Calculated properties

BaSr2Cl6 (space group P-3m1) by DD-r2SCANH with spin-orbit coupling → difference between the lowest direct and fundamental band gaps (E_dir − Eg) in DD-r2SCANH 0.08 eV
K2MnP (space group P4/nmm) by r2SCAN → cell volume per atom 38.4 Å³ per atom
CsAgBr2 (space group I-4m2) by r2SCAN+rVV10 → magnetic moment per atom 0.00 Bohr magnetons per atom
Hf2Te3 (space group R-3) by r2SCAN+rVV10 → magnetic moment per atom 0.00 Bohr magnetons per atom
CoMnS2 (space group Pmc21) by HSE06 → computed smallest direct gap 2.58 eV
Cu2MnTe2 (space group P-4m2) by r2SCAN+rVV10 → magnetic moment per atom 0.00 Bohr magnetons per atom
Si7P3H13 (space group R3) by r2SCAN → heat of formation -0.03 eV/atom
MgNiRhGa (space group F-43m) by r2SCAN → heat of formation -0.51 eV/atom